Computed values

a mean-field microkinetic model on r²SCAN+rVV10//rev-vdW-DF2 (worse than guessing on published processes) gives Mo deposition on an Mo(321) substrate by thermal ALD with sequential exposures to MoO$_{2}$Br$_{2}$ and then B$_{2}$H$_{6}$ (doses: 10 Pa for 2 s then 100 Pa for 10 s, with 5 s purges) (remark: this model missed its lab check; every site acts as a step edge in the model; saturation is unsure, as dense layers rebuild the surface; no growth of Mo, with solid B6O favoured; that may be false, as this functional puts deposition too far uphill) a net Mo gain per ALD cycle at a substrate temperature of 100 °C of 0.00 atoms/nm².